Relaxed structures from a DFT study of Sc on Si's site at the Si core of the basal 90° Shockley partial in SiC (P63mc)

They can include metastable forms and reference structures, such as a clean host or a free molecule. Learned potentials proposed many of the starting structures, and made any amorphous part.

The defect in the dipole's cell (C448ScSi447, charge +1), relaxed in r2SCAN:
896
Lattice="19.5304 -20.1947 -1.4829 17.7455 20.1947 1.5496 0 0 12.3107" pbc="T T T"
C 7.012 -2.978 -0.084
Si 5.335 -2.252 -0.102
C 19.106 -17.969 -0.027
Si 20.905 -17.344 -0.031
C 20.984 -15.45 -0.008
C 15.69 -15.425 -0.007
Si 17.466 -14.799 -0.003
Si 22.778 -14.825 -0.003
C 17.498 -12.908 0.016
C 22.814 -12.92 0.022
Si 15.738 -12.273 0.018
Si 21.042 -12.286 0.022
Si 26.389 -12.314 0.044
C 10.428 -10.413 0.026
C 15.734 -10.397 0.035
C 21.05 -10.392 0.04
C 26.399 -10.396 0.049
Si 13.962 -9.776 0.036
Si 19.271 -9.76 0.041
Si 24.619 -9.747 0.048
C 8.647 -7.95 0.006
Si 10.419 -7.354 0.038
C 31.83 -5.327 0.035
Si 6.935 -4.85 -0.032
Si 28.185 -4.594 0.029
C 33.768 -2.817 0.008
C 28.182 -2.612 -0.015
Si 32.011 -2.165 0.002
C 13.938 -7.9 0.052
C 19.246 -7.865 0.059
C 24.615 -7.831 0.061
C 29.981 -7.837 0.054
Si 15.693 -7.258 0.06
Si 21.018 -7.232 0.063
Si 26.401 -7.182 0.064
C 10.41 -5.507 0.062
C 15.639 -5.376 0.084
C 20.958 -5.341 0.084
C 26.388 -5.265 0.08
Si 12.136 -4.818 0.084
Si 17.386 -4.728 0.087
Si 22.724 -4.689 0.087
C 12.081 -2.933 0.131
C 17.269 -2.835 0.109
C 22.575 -2.794 0.128
Si 15.475 -2.219 0.121
Si 20.77 -2.19 0.117
Si 26.189 -2.084 0.137
C 15.252 -0.334 0.148
C 20.582 -0.302 0.121
Si 18.768 0.324 0.118
Si 10.319 -2.406 0.156
Si 13.424 0.279 0.196
Si 24.052 0.377 0.184
C 25.849 -0.21 0.285
C 9.895 -0.573 0.452
C 8.309 -0.557 1.101
C 29.631 -0.2 1.335
C 4.44 -2.874 1.449
Si 7.89 -2.39 1.442
C 2.931 -0.317 1.416
Si 4.76 0.294 1.367
C 4.938 2.185 1.431
Si 6.778 2.769 1.439
Si 18.249 -17.331 1.514
C 23.656 -15.471 1.532
C 18.328 -15.441 1.532
Si 14.835 -14.774 1.534
Si 20.112 -14.811 1.535
Si 7.766 -7.347 1.539
C 7.779 -5.493 1.521
C 31.011 -2.764 1.535
Si 2.718 -2.213 1.453
Si 34.69 -2.19 1.537
Si 29.214 -2.065 1.5
C 34.89 -0.293 1.508
Si 36.692 0.334 1.511
Si 31.422 0.384 1.452
C 31.593 2.273 1.514
Si 33.368 2.884 1.524
Si 28.167 3.028 1.542
C 6.819 4.677 1.494
C 28.179 4.872 1.548
Si 29.949 5.457 1.548
C 12.21 9.774 1.549
Si 10.433 10.43 1.544
Si 15.778 10.405 1.55
C 15.804 12.308 1.53
C 21.101 12.285 1.534
Si 17.588 12.931 1.527
Si 22.872 12.89 1.535
Si 12.249 12.964 1.531
C 17.65 14.824 1.507
C 22.91 14.765 1.512
Si 14.115 15.478 1.509
Si 19.44 15.452 1.502
C 19.56 17.35 1.471
Si 17.82 17.995 1.475
C 14.856 -12.894 1.553
C 20.15 -12.913 1.556
C 25.487 -12.945 1.576
Si 13.092 -12.268 1.555
Si 18.383 -12.282 1.558
Si 23.712 -12.294 1.567
C 13.086 -10.405 1.571
C 18.386 -10.395 1.576
C 23.724 -10.389 1.582
Si 11.312 -9.804 1.568
Si 16.612 -9.764 1.578
Si 21.941 -9.754 1.582
Si 27.292 -9.751 1.592
C 11.3 -7.944 1.578
C 16.584 -7.876 1.596
C 21.926 -7.85 1.599
C 27.299 -7.824 1.598
Si 13.051 -7.296 1.593
Si 18.348 -7.243 1.601
Si 23.705 -7.208 1.601
Si 29.084 -7.18 1.587
C 13.015 -5.424 1.619
C 18.287 -5.356 1.623
C 23.662 -5.306 1.619
C 29.099 -5.241 1.574
Si 9.541 -4.915 1.602
Si 14.747 -4.752 1.627
Si 20.044 -4.714 1.626
Si 30.932 -4.669 1.564
Si 25.445 -4.645 1.624
C 10.509 2.085 1.647
C 15.936 2.202 1.646
C 21.245 2.231 1.638
C 26.432 2.397 1.638
Si 12.303 2.769 1.645
Si 17.697 2.838 1.634
Si 22.978 2.883 1.637
C 12.236 4.672 1.602
C 17.614 4.726 1.607
C 22.918 4.766 1.607
Si 8.627 5.287 1.56
Si 14.02 5.33 1.601
Si 19.376 5.367 1.603
Si 24.655 5.445 1.597
C 8.636 7.218 1.554
C 13.993 7.238 1.577
C 19.339 7.259 1.581
C 24.641 7.31 1.579
C 29.954 7.322 1.564
Si 12.205 7.861 1.568
Si 17.558 7.88 1.576
Si 22.865 7.902 1.578
Si 28.18 7.928 1.567
C 17.552 9.771 1.556
C 22.856 9.771 1.562
Si 21.088 10.4 1.555
Si 26.396 10.385 1.566
C 9.557 -3.086 1.666
C 14.646 -2.859 1.658
C 19.913 -2.821 1.651
C 25.348 -2.742 1.682
Si 12.864 -2.26 1.679
Si 18.112 -2.203 1.651
Si 23.471 -2.162 1.656
C 17.917 -0.316 1.66
C 23.214 -0.277 1.699
Si 16.102 0.309 1.676
Si 21.412 0.34 1.668
C 12.575 -0.377 1.762
Si 10.704 0.186 1.891
Si 26.619 0.551 1.87
Si 7.493 0.208 2.748
Si 28.828 0.544 2.826
C 5.62 -0.359 2.877
Si 20.903 -17.345 3.047
Si 6.936 -4.85 3.046
C 7.012 -2.978 2.994
Si 5.335 -2.252 2.975
C 32.239 -0.267 3.002
Si 2.076 0.322 2.965
Si 34.039 0.349 3.037
C 7.685 2.106 2.968
C 2.241 2.214 2.986
Si 4.057 2.827 2.979
Si 5.931 5.333 3.034
C 14.987 14.837 3.05
C 20.293 14.808 3.046
Si 22.073 15.424 3.042
Si 16.788 15.463 3.044
C 16.91 17.361 3.022
C 19.101 -17.97 3.051
C 20.982 -15.451 3.07
C 15.687 -15.426 3.07
Si 17.464 -14.8 3.073
Si 22.777 -14.826 3.075
C 17.497 -12.909 3.093
C 22.813 -12.921 3.1
Si 15.736 -12.274 3.095
Si 21.041 -12.286 3.099
Si 26.388 -12.316 3.122
C 10.427 -10.415 3.104
C 15.734 -10.397 3.113
C 21.05 -10.391 3.117
C 26.398 -10.399 3.127
Si 13.962 -9.778 3.113
Si 19.271 -9.76 3.119
Si 24.618 -9.748 3.125
C 8.647 -7.95 3.084
C 13.938 -7.901 3.13
C 19.246 -7.864 3.137
C 24.614 -7.83 3.138
C 29.978 -7.831 3.126
Si 10.419 -7.354 3.116
Si 15.692 -7.258 3.138
Si 21.019 -7.231 3.141
Si 26.4 -7.183 3.138
C 10.41 -5.507 3.14
C 26.384 -5.261 3.149
C 31.82 -5.322 3.105
Si 28.18 -4.587 3.109
C 33.744 -2.814 3.075
C 28.172 -2.605 3.076
Si 31.975 -2.16 3.062
C 34.207 2.238 3.06
C 29.01 2.392 3.054
Si 9.544 2.693 3.138
Si 30.77 2.946 3.056
C 9.527 4.626 3.117
C 14.935 4.709 3.146
C 20.273 4.739 3.146
C 25.542 4.84 3.134
C 30.812 4.816 3.08
Si 11.32 5.295 3.131
Si 16.708 5.353 3.141
Si 22.024 5.388 3.14
Si 27.297 5.474 3.095
C 11.311 7.218 3.109
C 16.672 7.251 3.118
C 21.995 7.271 3.12
C 27.294 7.33 3.104
Si 9.531 7.862 3.094
Si 14.885 7.87 3.113
Si 20.217 7.886 3.117
Si 25.518 7.92 3.114
C 9.538 9.783 3.082
C 14.885 9.77 3.092
C 20.208 9.769 3.097
C 25.511 9.777 3.107
Si 13.108 10.411 3.086
Si 18.439 10.404 3.091
Si 23.737 10.39 3.098
C 13.134 12.323 3.071
C 18.46 12.299 3.07
C 23.739 12.262 3.079
Si 14.926 12.939 3.067
Si 20.236 12.92 3.068
C 15.638 -5.376 3.162
C 20.961 -5.338 3.16
Si 12.136 -4.817 3.162
Si 17.384 -4.728 3.165
Si 22.731 -4.694 3.164
C 12.081 -2.933 3.209
C 17.264 -2.835 3.187
C 22.605 -2.799 3.189
Si 10.319 -2.406 3.234
Si 15.473 -2.219 3.199
Si 20.776 -2.19 3.187
Si 26.221 -2.08 3.194
C 15.252 -0.333 3.226
C 20.566 -0.303 3.201
Si 18.76 0.323 3.197
Si 24.03 0.372 3.248
C 13.244 2.171 3.197
C 18.601 2.216 3.177
C 23.861 2.265 3.18
Si 15.017 2.818 3.18
Si 20.349 2.854 3.171
Si 25.559 2.983 3.162
Si 13.425 0.279 3.273
C 25.826 -0.218 3.35
C 9.896 -0.573 3.53
C 8.309 -0.557 4.179
C 29.616 -0.205 4.407
Si 4.761 0.294 4.445
C 4.441 -2.875 4.527
Si 7.89 -2.39 4.52
Si 2.719 -2.213 4.531
C 2.933 -0.317 4.493
Si 31.402 0.386 4.516
C 4.938 2.185 4.509
Si 6.779 2.768 4.516
C 19.562 17.35 4.55
C 18.007 19.892 4.533
Si 18.246 -17.331 4.592
C 23.656 -15.471 4.61
C 18.325 -15.442 4.61
Si 14.833 -14.775 4.61
Si 20.111 -14.811 4.612
C 14.854 -12.896 4.631
C 20.149 -12.914 4.634
Si 13.091 -12.27 4.632
Si 18.383 -12.282 4.635
Si 23.712 -12.295 4.644
C 13.086 -10.407 4.648
Si 11.312 -9.804 4.645
Si 7.766 -7.348 4.616
C 7.779 -5.493 4.599
C 29.097 -5.244 4.648
Si 30.93 -4.67 4.638
C 31.005 -2.765 4.609
Si 34.681 -2.19 4.605
Si 29.209 -2.072 4.583
C 34.866 -0.292 4.586
Si 36.682 0.335 4.589
C 31.585 2.272 4.588
Si 33.362 2.884 4.597
Si 28.163 3.029 4.601
C 6.819 4.676 4.572
C 28.178 4.87 4.624
Si 8.627 5.286 4.638
Si 29.948 5.455 4.621
C 8.635 7.217 4.631
C 29.953 7.32 4.641
Si 12.204 7.861 4.646
Si 28.179 7.925 4.644
C 12.209 9.774 4.627
C 17.552 9.77 4.634
C 22.857 9.769 4.64
Si 10.431 10.432 4.619
Si 15.778 10.405 4.628
Si 21.088 10.399 4.633
Si 26.396 10.384 4.644
C 15.805 12.307 4.608
C 21.101 12.285 4.612
Si 17.589 12.93 4.606
Si 22.872 12.89 4.613
Si 12.247 12.967 4.605
C 17.652 14.823 4.585
C 22.91 14.765 4.589
Si 14.107 15.479 4.582
Si 19.441 15.452 4.58
Si 17.822 17.995 4.553
C 25.487 -12.945 4.654
C 18.386 -10.395 4.653
C 23.724 -10.39 4.659
Si 16.612 -9.764 4.655
Si 21.941 -9.755 4.66
Si 27.292 -9.752 4.669
C 11.3 -7.945 4.655
C 16.584 -7.876 4.674
C 21.925 -7.851 4.677
C 27.298 -7.826 4.673
Si 13.051 -7.296 4.671
Si 18.348 -7.243 4.679
Si 23.704 -7.21 4.681
Si 29.083 -7.182 4.662
C 13.015 -5.424 4.697
C 18.287 -5.356 4.699
C 23.66 -5.309 4.698
Si 9.541 -4.916 4.68
Si 14.748 -4.752 4.705
Si 20.044 -4.715 4.703
Si 25.443 -4.654 4.694
C 9.557 -3.086 4.744
C 14.646 -2.859 4.737
C 19.915 -2.821 4.72
C 25.345 -2.75 4.701
Si 18.112 -2.202 4.725
Si 23.467 -2.168 4.73
C 17.916 -0.315 4.741
Si 21.397 0.339 4.742
C 10.509 2.085 4.725
C 15.936 2.202 4.724
C 21.243 2.231 4.715
C 26.425 2.401 4.699
Si 12.303 2.769 4.723
Si 17.696 2.838 4.713
Si 22.974 2.886 4.708
C 12.237 4.671 4.68
C 17.613 4.726 4.685
C 22.918 4.766 4.683
Si 14.02 5.33 4.679
Si 19.375 5.367 4.681
Si 24.657 5.441 4.668
C 13.993 7.238 4.655
C 19.339 7.259 4.659
C 24.642 7.306 4.656
Si 17.558 7.88 4.654
Si 22.866 7.9 4.656
Si 12.864 -2.26 4.758
C 12.575 -0.377 4.84
C 23.195 -0.282 4.766
Si 16.102 0.309 4.756
Si 26.596 0.556 4.902
Si 10.704 0.186 4.969
Si 7.493 0.208 5.826
Si 28.784 0.551 5.864
C 5.62 -0.359 5.955
Si 2.076 0.322 6.04
C 7.685 2.106 6.046
C 19.102 -17.97 6.126
Si 20.904 -17.344 6.124
C 20.983 -15.451 6.147
C 15.684 -15.424 6.148
Si 6.936 -4.85 6.123
C 7.012 -2.978 6.072
C 33.753 -2.809 6.144
Si 5.336 -2.252 6.053
Si 31.987 -2.165 6.128
C 32.189 -0.264 6.09
Si 34.027 0.354 6.121
C 2.24 2.213 6.063
C 34.197 2.24 6.138
C 29.006 2.384 6.121
Si 4.057 2.827 6.056
Si 30.765 2.947 6.122
Si 5.931 5.333 6.112
C 13.132 12.324 6.145
C 18.461 12.299 6.148
Si 14.925 12.94 6.143
Si 20.236 12.919 6.146
C 14.984 14.839 6.123
C 20.293 14.808 6.124
Si 22.073 15.424 6.12
Si 16.786 15.464 6.119
C 16.904 17.364 6.094
Si 17.464 -14.799 6.152
Si 22.777 -14.826 6.153
C 17.497 -12.909 6.171
C 22.814 -12.921 6.178
Si 15.735 -12.275 6.173
Si 21.041 -12.286 6.176
Si 26.389 -12.315 6.2
C 10.428 -10.416 6.181
C 15.733 -10.398 6.19
C 21.05 -10.393 6.194
C 26.399 -10.396 6.206
Si 13.962 -9.777 6.19
Si 19.27 -9.76 6.196
Si 24.618 -9.749 6.202
C 8.647 -7.95 6.161
C 13.938 -7.901 6.207
C 19.245 -7.865 6.214
C 24.613 -7.833 6.216
C 29.98 -7.838 6.199
Si 10.419 -7.354 6.194
Si 15.693 -7.258 6.216
Si 21.017 -7.233 6.219
Si 26.399 -7.186 6.214
C 10.41 -5.507 6.217
C 15.639 -5.376 6.239
C 20.958 -5.341 6.237
C 26.384 -5.272 6.219
C 31.824 -5.322 6.177
Si 12.136 -4.818 6.239
Si 17.386 -4.728 6.243
Si 22.725 -4.693 6.244
Si 28.179 -4.602 6.187
C 28.171 -2.622 6.161
Si 26.185 -2.12 6.25
Si 9.544 2.692 6.216
Si 25.557 2.991 6.216
C 9.527 4.626 6.195
C 14.935 4.709 6.224
C 20.274 4.739 6.224
C 25.543 4.839 6.211
C 30.809 4.813 6.156
Si 11.32 5.295 6.209
Si 16.708 5.353 6.219
Si 22.025 5.389 6.218
Si 27.301 5.467 6.173
C 11.311 7.218 6.187
C 16.672 7.251 6.196
C 21.995 7.271 6.198
C 27.296 7.324 6.183
Si 9.53 7.862 6.17
Si 14.885 7.871 6.191
Si 20.217 7.886 6.194
Si 25.519 7.917 6.192
C 9.538 9.783 6.158
C 14.885 9.77 6.17
C 20.208 9.769 6.175
C 25.512 9.774 6.184
Si 13.107 10.412 6.163
Si 18.439 10.404 6.169
Si 23.737 10.389 6.176
C 23.74 12.26 6.157
C 12.081 -2.933 6.287
C 17.269 -2.835 6.265
C 22.579 -2.796 6.257
Si 10.319 -2.406 6.311
Si 15.475 -2.219 6.277
Si 20.77 -2.19 6.26
C 15.252 -0.334 6.304
C 20.572 -0.302 6.285
Si 18.762 0.324 6.279
Si 23.986 0.379 6.305
C 13.244 2.17 6.275
C 18.602 2.216 6.256
C 23.861 2.269 6.255
Si 15.017 2.818 6.258
Si 20.35 2.854 6.25
C 25.792 -0.233 6.377
Si 13.425 0.279 6.351
C 9.896 -0.573 6.607
C 8.309 -0.557 7.257
C 29.407 -0.2 7.529
Si 4.761 0.294 7.522
C 4.44 -2.874 7.604
Si 7.89 -2.39 7.598
Si 2.718 -2.213 7.608
C 2.932 -0.317 7.57
Si 31.413 0.417 7.619
C 4.938 2.184 7.586
Si 6.779 2.768 7.594
C 6.82 4.677 7.649
C 19.559 17.35 7.626
Si 17.818 17.995 7.628
C 18.007 19.892 7.605
Si 18.25 -17.33 7.668
C 23.657 -15.471 7.687
C 18.327 -15.441 7.687
Si 14.835 -14.775 7.692
Si 20.112 -14.811 7.69
C 14.853 -12.897 7.709
C 20.149 -12.914 7.711
C 25.488 -12.945 7.732
Si 13.09 -12.269 7.711
Si 18.383 -12.282 7.713
Si 23.713 -12.294 7.723
C 13.086 -10.406 7.725
C 18.386 -10.395 7.731
C 23.724 -10.388 7.738
Si 11.312 -9.804 7.723
Si 16.612 -9.764 7.733
Si 21.939 -9.757 7.738
Si 27.291 -9.746 7.749
C 11.3 -7.944 7.733
Si 7.766 -7.348 7.694
Si 13.051 -7.296 7.748
Si 29.089 -7.189 7.734
C 7.779 -5.493 7.677
C 29.115 -5.27 7.711
Si 25.416 -4.652 7.746
Si 30.939 -4.668 7.709
C 25.234 -2.81 7.655
C 31.05 -2.75 7.659
Si 34.682 -2.189 7.682
Si 29.247 -2.123 7.666
C 34.877 -0.291 7.654
Si 36.688 0.334 7.661
C 31.57 2.285 7.672
Si 33.365 2.889 7.678
Si 28.175 3.005 7.672
C 28.178 4.848 7.707
Si 8.627 5.287 7.716
Si 24.659 5.438 7.75
Si 29.946 5.45 7.699
C 8.636 7.218 7.709
C 13.993 7.238 7.732
C 19.34 7.259 7.736
C 24.643 7.303 7.734
C 29.951 7.315 7.719
Si 12.205 7.861 7.723
Si 17.558 7.88 7.732
Si 22.867 7.899 7.733
Si 28.179 7.925 7.722
C 12.209 9.774 7.704
C 17.552 9.771 7.711
C 22.857 9.768 7.717
Si 10.432 10.43 7.694
Si 15.778 10.406 7.705
Si 21.089 10.399 7.711
Si 26.397 10.383 7.722
C 15.804 12.308 7.685
C 21.101 12.284 7.689
Si 17.588 12.931 7.683
Si 22.872 12.889 7.691
Si 12.247 12.966 7.68
C 17.65 14.825 7.662
C 22.91 14.765 7.667
Si 14.109 15.481 7.655
Si 19.44 15.452 7.657
C 16.584 -7.876 7.751
C 21.921 -7.857 7.755
C 27.297 -7.814 7.755
Si 18.348 -7.243 7.756
Si 23.699 -7.217 7.759
C 13.016 -5.424 7.774
C 18.288 -5.356 7.777
C 23.646 -5.328 7.777
Si 9.541 -4.916 7.757
Si 14.748 -4.752 7.783
Si 20.045 -4.715 7.781
C 9.557 -3.086 7.822
C 14.647 -2.859 7.814
C 19.922 -2.821 7.802
Si 12.864 -2.26 7.835
Si 18.117 -2.203 7.806
Si 23.468 -2.179 7.794
C 17.917 -0.316 7.82
Si 16.102 0.309 7.834
Si 21.412 0.34 7.829
C 10.509 2.085 7.803
C 15.937 2.202 7.802
C 21.249 2.232 7.794
C 26.438 2.385 7.762
Si 12.303 2.769 7.801
Si 17.697 2.838 7.791
Si 22.977 2.893 7.79
C 12.237 4.671 7.758
C 17.614 4.726 7.763
C 22.919 4.769 7.76
Si 14.02 5.33 7.756
Si 19.376 5.367 7.759
C 12.575 -0.377 7.917
C 23.23 -0.276 7.86
Si 26.355 0.583 7.891
Si 10.704 0.186 8.046
Si 7.493 0.208 8.903
C 5.62 -0.359 9.032
C 7.012 -2.978 9.149
Si 5.335 -2.252 9.13
Si 2.077 0.322 9.117
Si 29.058 0.565 9.133
C 7.685 2.106 9.123
C 2.241 2.214 9.14
Si 4.058 2.827 9.133
C 19.104 -17.969 9.204
Si 20.905 -17.344 9.201
C 20.983 -15.451 9.225
C 15.689 -15.423 9.226
Si 17.467 -14.798 9.23
Si 22.778 -14.826 9.23
C 17.498 -12.908 9.249
C 8.647 -7.95 9.239
Si 6.935 -4.85 9.201
C 33.755 -2.811 9.228
C 28.495 -2.734 9.227
Si 31.992 -2.167 9.215
C 32.227 -0.263 9.152
Si 34.047 0.352 9.187
C 34.203 2.24 9.213
C 28.982 2.371 9.231
Si 30.78 2.954 9.228
C 30.803 4.812 9.24
Si 5.931 5.333 9.19
Si 9.53 7.864 9.248
C 9.537 9.788 9.236
C 14.884 9.771 9.247
Si 13.107 10.412 9.24
Si 18.439 10.404 9.247
C 13.131 12.326 9.223
C 18.46 12.3 9.225
C 23.74 12.26 9.235
Si 14.924 12.942 9.22
Si 20.236 12.919 9.224
C 14.983 14.841 9.2
C 20.292 14.808 9.201
Si 22.073 15.424 9.197
Si 16.786 15.464 9.196
C 16.904 17.364 9.172
C 22.814 -12.921 9.255
Si 15.737 -12.274 9.251
Si 21.041 -12.287 9.255
Si 26.389 -12.314 9.278
C 10.428 -10.414 9.258
C 15.734 -10.397 9.267
C 21.049 -10.393 9.273
C 26.399 -10.396 9.283
Si 13.962 -9.777 9.268
Si 19.27 -9.761 9.274
Si 24.622 -9.744 9.28
C 13.938 -7.901 9.285
C 19.245 -7.865 9.292
C 24.62 -7.822 9.294
C 29.979 -7.833 9.282
Si 10.419 -7.354 9.271
Si 15.693 -7.258 9.293
Si 21.017 -7.233 9.296
Si 26.403 -7.153 9.296
C 10.411 -5.507 9.295
C 15.639 -5.376 9.317
C 20.958 -5.341 9.316
C 31.823 -5.318 9.257
C 26.396 -5.196 9.308
Si 12.136 -4.818 9.317
Si 17.386 -4.728 9.321
Si 22.728 -4.699 9.321
Si 28.265 -4.607 9.266
C 17.269 -2.836 9.343
C 22.608 -2.801 9.347
Si 20.785 -2.194 9.344
C 18.605 2.216 9.333
C 23.864 2.283 9.335
Si 9.544 2.693 9.294
Si 15.017 2.818 9.336
Si 20.353 2.855 9.329
Si 25.572 2.978 9.346
C 9.527 4.626 9.273
C 14.935 4.709 9.301
C 20.275 4.739 9.302
C 25.55 4.831 9.286
Si 11.32 5.296 9.287
Si 16.708 5.354 9.297
Si 22.026 5.388 9.298
Si 27.302 5.47 9.253
C 11.31 7.219 9.264
C 16.672 7.252 9.274
C 21.996 7.271 9.275
C 27.296 7.325 9.258
Si 14.885 7.871 9.268
Si 20.218 7.886 9.272
Si 25.519 7.918 9.268
C 20.208 9.769 9.253
C 25.512 9.775 9.262
Si 23.737 10.389 9.254
C 12.081 -2.933 9.364
Si 10.319 -2.406 9.389
Si 15.475 -2.219 9.354
Sc 26.367 -2.232 9.36
C 15.252 -0.334 9.382
C 20.579 -0.304 9.363
Si 13.425 0.279 9.429
Si 18.767 0.323 9.356
Si 24.055 0.408 9.402
C 13.244 2.171 9.352
C 25.981 -0.078 9.498
C 9.895 -0.573 9.685
C 8.309 -0.557 10.334
C 2.932 -0.317 10.647
C 29.682 -0.225 10.626
Si 4.761 0.294 10.599
Si 18.253 -17.33 10.747
C 4.44 -2.874 10.681
Si 7.89 -2.39 10.675
Si 2.718 -2.213 10.685
Si 29.304 -2.117 10.746
C 34.881 -0.291 10.732
Si 36.69 0.334 10.739
Si 31.473 0.388 10.713
C 4.938 2.185 10.664
Si 6.779 2.769 10.671
C 6.82 4.677 10.727
C 17.649 14.825 10.739
C 22.91 14.765 10.745
Si 14.11 15.481 10.736
Si 19.44 15.452 10.734
C 19.559 17.35 10.704
Si 17.819 17.995 10.706
C 18.008 19.892 10.681
C 23.657 -15.47 10.765
C 18.329 -15.441 10.765
Si 14.837 -14.772 10.77
Si 20.113 -14.81 10.768
C 14.857 -12.893 10.787
C 20.15 -12.913 10.789
C 25.488 -12.945 10.809
Si 13.093 -12.267 10.79
Si 18.383 -12.281 10.791
Si 23.713 -12.293 10.799
C 13.087 -10.404 10.803
C 18.386 -10.395 10.809
C 23.725 -10.387 10.814
Si 11.312 -9.803 10.801
Si 16.612 -9.764 10.811
Si 21.94 -9.756 10.815
Si 27.291 -9.745 10.823
C 11.3 -7.944 10.811
C 16.584 -7.876 10.829
C 21.922 -7.855 10.832
C 27.299 -7.813 10.829
Si 7.766 -7.347 10.771
Si 13.051 -7.296 10.826
Si 18.347 -7.243 10.834
Si 23.7 -7.214 10.836
Si 29.091 -7.187 10.827
C 7.779 -5.493 10.754
C 29.121 -5.267 10.822
Si 9.541 -4.916 10.835
Si 30.951 -4.676 10.806
C 31.08 -2.773 10.797
Si 34.685 -2.19 10.766
C 31.593 2.275 10.752
Si 33.374 2.888 10.759
Si 28.162 3.042 10.806
C 12.236 4.672 10.835
C 17.614 4.727 10.84
C 22.921 4.768 10.84
C 28.183 4.877 10.784
Si 8.627 5.287 10.793
Si 14.02 5.331 10.834
Si 19.376 5.367 10.836
Si 24.661 5.438 10.83
Si 29.95 5.461 10.787
C 8.636 7.219 10.787
C 13.993 7.238 10.81
C 19.34 7.259 10.814
C 24.644 7.304 10.809
C 29.954 7.323 10.798
Si 12.204 7.861 10.801
Si 17.558 7.88 10.81
Si 22.867 7.899 10.811
Si 28.18 7.927 10.8
C 12.209 9.775 10.782
C 17.552 9.771 10.789
C 22.857 9.768 10.795
Si 10.433 10.433 10.775
Si 15.778 10.406 10.783
Si 21.089 10.399 10.788
Si 26.396 10.384 10.8
C 15.803 12.309 10.762
C 21.101 12.285 10.767
Si 17.587 12.931 10.76
Si 22.872 12.889 10.768
Si 12.247 12.968 10.758
C 13.016 -5.424 10.852
C 18.287 -5.356 10.855
C 23.647 -5.323 10.854
Si 14.748 -4.752 10.86
Si 20.045 -4.715 10.859
Si 25.414 -4.638 10.892
C 9.556 -3.086 10.899
C 14.646 -2.86 10.891
C 19.922 -2.821 10.881
Si 12.864 -2.26 10.913
Si 18.117 -2.203 10.882
Si 23.468 -2.178 10.911
C 17.918 -0.316 10.895
C 23.258 -0.278 10.927
Si 16.103 0.309 10.911
Si 21.427 0.342 10.896
C 10.509 2.085 10.881
C 15.937 2.202 10.879
C 21.251 2.232 10.87
C 26.436 2.427 10.896
Si 12.302 2.769 10.878
Si 17.698 2.838 10.868
Si 22.981 2.89 10.876
C 12.575 -0.377 10.995
C 25.222 -2.796 11.052
Si 10.703 0.186 11.124
Si 26.647 0.59 11.134
Si 7.493 0.208 11.981
C 5.619 -0.359 12.11
Si 28.848 0.553 12.094
C 32.267 -0.27 12.25
Si 2.077 0.322 12.196
C 7.685 2.106 12.201
C 2.241 2.214 12.218
Si 4.058 2.827 12.211
Si 34.059 0.35 12.277
C 34.211 2.24 12.293
C 29.021 2.399 12.299
Si 30.778 2.952 12.302
C 30.815 4.82 12.316
Si 5.931 5.333 12.267
Si 27.297 5.477 12.334
C 11.311 7.219 12.342
C 27.295 7.332 12.337
Si 9.53 7.864 12.326
Si 14.885 7.871 12.346
Si 20.218 7.887 12.35
Si 25.518 7.919 12.347
C 9.537 9.788 12.315
C 14.884 9.771 12.325
C 20.208 9.769 12.33
C 25.51 9.776 12.339
Si 13.107 10.412 12.318
Si 18.438 10.404 12.324
Si 23.737 10.39 12.331
C 13.131 12.326 12.301
C 18.46 12.3 12.303
C 23.739 12.261 12.312
Si 14.924 12.941 12.298
Si 20.236 12.92 12.301
C 14.984 14.84 12.279
C 20.292 14.808 12.278
Si 22.073 15.424 12.275
Si 16.787 15.464 12.275
C 16.906 17.363 12.251
C 13.244 2.171 12.43
C 18.604 2.216 12.41
C 23.866 2.268 12.417
Si 9.544 2.693 12.371
Si 15.017 2.818 12.413
Si 20.352 2.853 12.406
Si 25.561 2.993 12.421
C 9.527 4.626 12.35
C 14.935 4.709 12.379
C 20.275 4.739 12.379
C 25.541 4.847 12.374
Si 11.32 5.296 12.364
Si 16.707 5.353 12.374
Si 22.026 5.389 12.376
C 16.672 7.252 12.351
C 21.996 7.272 12.353
C 18.008 19.892 13.761
